Simulation summary

formula & space group & case & observed & theory & remark & result \\
\hline
orthorhombic ordered Sn0.75Ge0.25O2 & Pmmm & neutral O vacancy (V_O) (site 4 of 4), 24-atom cell, μ_i = μ_i(pure element) & - & SevenNet-0 (machine-learned potential) & - & formation energy 4.42 eV \\
TlSe-type In0.5Ga0.5Te & I4/mcm & Sb replacing In (Sb_In), sublattice concentration 1/8 & - & MACE-MPA-0 (machine-learned potential) & doubtful: the cell's symmetry or starting geometry may have kept it from a lower structure & substitution energy 1.19 eV \\
orthorhombic V12AuSi3 & Pmmm & Fe replacing vanadium (Fe_V) (site 4 of 5), sublattice concentration 1/24 & - & DFT (PBEsol) & - & substitution energy -0.12 eV \\
orthorhombic WTi3O8 & Immm & - & - & DFT (LDA) & doubtful: it includes the strain energy of another functional's geometry & formation energy -3.22 eV/atom \\
tetragonal MnFe6Ni7 & P4/mmm & - & - & DFT (PBEsol) & - & elastic constant C13 161.5 GPa; elastic constant C33 351.1 GPa; elastic constant C44 150.4 GPa; largest spin moment on one atom 2.514 μB; Poisson's ratio (Hill average) 0.280 \\
bridgmanite (MgSiO3) & - & Bi replacing Mg (Bi_Mg), sublattice concentration 1/8 & undoped MgSiO3 (enstatite, Pbca): band gap = 8.8 eV (300 K, normal-incidence specular reflectance) & hybrid DFT (HSE06) & - & calculated widest gap near the Fermi level 4.314 eV; calculated gap between filled and empty levels 1.324 eV; net spin moment of the cell 1 μB \\
cubic ZrCoNiSn & F-43m & - & - & DFT (PBEsol) & - & bulk modulus 172 GPa \\
rhombohedral MgIn8Bi6 & R-3 & neutral In self-interstitial (In_i), 30-atom cell, μ_i = μ_i(pure element) & - & PET-OMAD-S (machine-learned potential) & - & formation energy -0.06 eV \\
orthorhombic Au13Cu3 & Amm2 & neutral Au vacancy (V_Au) (site 5 of 7), simulation box of 32 atoms & - & DFT (PBEsol) & - & density of states within about 0.4 eV of the Fermi level 0.288 states/eV per atom \\
monoclinic SnTaO3 & C2 & (100) face, 5.2 Å thick film & - & hybrid DFT (HSE06) & doubtful: it includes the strain energy of another functional's geometry & surface energy 0.59 J/m2 \\
monoclinic TiNb4 & C2/m & - & - & hybrid DFT (HSE06) & - & density of states within about 0.2 eV of the Fermi level 1.122 states/eV per atom \\
tetragonal Hf2TiCrN4 & I-4m2 & Fe replacing Cr (Fe_Cr), sublattice concentration 1/4 & - & DFT (r2SCAN) & - & spin polarisation near the Fermi level 8.97 % \\